{"compound": "dissociation of adsorbed SiCl2N(CH3)2 into adsorbed N(CH3)2 and SiCl2 on the Si-terminated NbSi2(10-12) surface", "method": "harmonic transition-state theory on optB88-vdW//rev-vdW-DF2", "remark": "the same calculation in rev-vdW-DF2 missed its lab check on barriers", "log10 of the forward rate coefficient in s⁻¹ at 200 °C": 7.8, "log10 of the forward rate coefficient in s⁻¹ at 300 °C": 8.9, "log10 of the forward rate coefficient in s⁻¹ at 400 °C": 9.6, "log10(k_rev/s⁻¹) at 300 °C, per site at unit coverages": 9.6}